Simulation summary

DFT (r2SCAN) run on amorphous HfO2/largely disordered Ta3La interface, with 7 interfacial O atoms per nm² (remark: a learned potential made the glass; this method failed its lab check) finished: effective work function = 3.562 eV
DFT (r2SCAN) run on crystalline WZrC2 on amorphous ZrO2 with 2 O/nm² between them (remark: a learned potential made the glass; this method failed its lab check) finished: effective work function = 4.450 eV
DFT (r2SCAN) run on Mo3Tl on amorphous Al2O3 (remark: a learned potential made the glass; this method failed a lab check: effective work function on HfO₂) finished: effective work function = 4.014 eV
DFT (r2SCAN) run on amorphous ZrO2/AlZn interface (remark: a learned potential made the glass; this method failed a lab check: effective work function on HfO₂) finished: effective work function = 3.761 eV
DFT (r2SCAN) run on amorphous HfO2/largely disordered SrTl interface, with 4.5 interfacial O atoms per nm² (remark: a learned potential made the glass; this method failed its lab check) finished: effective work function = 3.457 eV
DFT (r2SCAN) run on amorphous HfSiO4/crystalline MoTaC2 interface, with 4.5 interfacial O atoms per nm² (remark: a learned potential made the glass; this method failed its lab check) finished: effective work function = 4.411 eV
DFT (r2SCAN) run on crystalline TaN on amorphous ZrO2 (remark: a learned potential made the glass; this method failed its lab check) finished: effective work function = 4.258 eV
DFT (r2SCAN) run on AlMn on amorphous HfSiO4 (remark: a learned potential made the glass; this method failed a lab check: effective work function on HfO₂) finished: effective work function = 3.819 eV